First-principles data

## m-HfO2, Tc on Hf's site, net spin 1 μB at charge -2 and 0 μB at charge -3
DD-r²SCAN results
remark: one charge is never the lowest (negative U)
transition level ε(-2/-3) measured from the VBM: 6.00 eV
transition level ε(-2/-3) measured down from the CBM: 0.58 eV

## adsorbed Sn atom on suspended monolayer SnSe with the puckered, black-phosphorus-like structure
r²SCAN+rVV10 + spin-orbit coupling results
remark: such values missed their lab check
acceptor ionization energy (0/-1): 1.16 eV
transition level ε(0/-1) measured down from the CBM: 0.14 eV
(0/-1) transition level referenced to vacuum: -3.49 eV

## α-silicon nitride (space group #159), Al interstitial defect (Al_{i})
HSE results
remark: a lower state may be missing; a charge may not be stable; the host's gap may be too narrow; this method missed its lab check
transition level ε(-2/-3) measured from the VBM: 4.86 eV
transition level ε(-2/-3) measured down from the CBM: 1.28 eV

## wurtzite beryllium oxide (space group #186), B replacing O (B_{O})
r²SCAN with HSE06 band edges results
remark: may be too deep; the host's gap may be too narrow
acceptor ionization energy (0/-1): 5.55 eV
transition level ε(0/-1) measured down from the CBM: 4.02 eV

## interstitial O in amorphous In-Ga-Zn oxide (In:Ga:Zn = 2:1:3), at a site where it rests at charge 0 as a peroxide ion, with O bonded to Zn at 1.99 Å, Zn at 2.01 Å, Zn at 2.41 Å, and O bonded to Zn at 2.05 Å, Zn at 2.18 Å, In at 2.27 Å
r²SCAN results
remark: a learned potential made the glass; not checked against measurements, and a related check on crystals missed; one site in one model; includes a lasting rearrangement of the glass
transition level ε(0/-2) measured from the VBM: 0.62 eV

## O vacancy in freestanding monolayer BiOCl
r²SCAN+rVV10 + spin-orbit coupling results
remark: one charge is never the lowest in HSE06 (negative U); such values missed their lab check
transition level ε(+2/+1) measured from the VBM: 2.00 eV
transition level ε(+2/+1) measured down from the CBM: 0.84 eV
(+2/+1) transition level referenced to vacuum: -5.73 eV
transition level ε(+1/0) measured from the VBM: 1.73 eV
donor ionization energy (+1/0): 1.12 eV
(+1/0) transition level referenced to vacuum: -6.01 eV

## substitutional N at the O site in a-InGaZnO with In:Ga:Zn = 3:2:1, O site, original bond lengths 1.84 Å (Ga), 2.08 Å (In), 2.11 Å (In)
r²SCAN results
remark: a learned potential made the glass; not checked against measurements, and a related check on crystals missed; one site in one model
transition level ε(+1/-1) measured from the VBM: 1.14 eV

## disilicon dinitride oxide (space group #36), Pt replacing Si (Pt_{Si})
r²SCAN with HSE06 band edges results
remark: spin-orbit coupling matters here, and is left out; less sure for a partly filled d or f shell; an unsure finite-size correction; the host's gap may be too narrow
transition level ε(-2/-3) measured from the VBM: 4.51 eV
transition level ε(-2/-3) measured down from the CBM: 2.11 eV
transition level ε(-3/-4) measured from the VBM: 5.71 eV
transition level ε(-3/-4) measured down from the CBM: 0.90 eV

## beta-gallium(III) oxide, O self-interstitial neighboring Al replacing Ga (O_{i}–Al_{Ga}), most stable configuration of each charge state
r²SCAN results
remark: not checked against measurements
transition level ε(+1/0) measured from the VBM: 0.63 eV
pressure derivative of the (+1/0) level position above the valence-band maximum: -4 meV/GPa
rate of change with pressure of EC − ET for the (+1/0) level: 49 meV/GPa

## diamond (carbon), H interstitial defect neighboring a substitutional B atom (H_{i}–B_{C}), most stable configuration of each charge state
HSE results
remark: the pair may not be bound
acceptor ionization energy (0/-1): 4.32 eV
pressure derivative of the (0/-1) level position above the valence-band maximum: 15 meV/GPa
rate of change with pressure of EC − ET for the (0/-1) level: -10 meV/GPa

## ZnInGaO4 (space group R3m), N on O's site, on the 3a site with 3 Ga neighbours at a mean 1.91 Å
G0W0@r²SCAN + r²SCAN relaxation energies results
remark: the host's gap may be too narrow; the carriers probably lie mostly on the host's atoms; not converged with the cell's size; not checked against measurements
acceptor ionization energy (0/-1): 2.61 eV

## rutile tin dioxide, Si replacing Sn (Si_{Sn}), most stable configuration of each charge state
HSE results
remark: not checked against measurements
transition level ε(+1/0) measured from the VBM: 0.48 eV
pressure derivative of the (+1/0) level position above the valence-band maximum: -15 meV/GPa
rate of change with pressure of EC − ET for the (+1/0) level: 70 meV/GPa

## silicon carbodiimide nitride (space group #41), Zn interstitial defect (Zn_{i})
HSE results
remark: a lower state may be missing; the host's gap may be too narrow; this method missed its lab check
transition level ε(+2/0) measured from the VBM: 2.71 eV
transition level ε(+2/0) measured down from the CBM: 3.10 eV

## cubic indium phosphide (space group #216), Fe replacing In (Fe_{In}), overall spin moment 5 μB when the defect charge is 0, 4 μB when it is -1
HISS results
remark: this level is far from its measurements; this method missed its lab check
acceptor ionization energy (0/-1): 0.41 eV
transition level ε(0/-1) measured down from the CBM: 1.32 eV
observed: InP (F-43m): defect level above the valence band = 0.7 eV (for Fe, deep acceptor), defect level below the conduction band = 0.65 eV (for Fe, deep acceptor, substitutional Fe)

## zincblende SiGe (space group #216), F interstitial defect (F_{i}), ordered phase of the alloy, minimum-energy defect configuration at each q
r²SCAN results
remark: the same atoms are lower as another defect; not checked against measurements
transition level ε(+1/-1) measured from the VBM: 0.15 eV
pressure derivative of the (+1/-1) level position above the valence-band maximum: -30 meV/GPa
rate of change with pressure of EC − ET for the (+1/-1) level: 13 meV/GPa

## cubic Sc2O3 (space group Ia-3), Cr on Sc's site, on the 8a site with 6 O neighbours at a mean 2.12 Å
DD-RSH-CAM results
remark: less sure for a partly filled d or f shell; the host's gap may be too wide; this method missed its lab check
transition level ε(+3/+1) measured from the VBM: 0.60 eV
transition level ε(+3/+1) measured down from the CBM: 6.68 eV
transition level ε(+1/0) measured from the VBM: 1.48 eV
donor ionization energy (+1/0): 5.80 eV
acceptor ionization energy (0/-1): 5.41 eV
transition level ε(0/-1) measured down from the CBM: 1.87 eV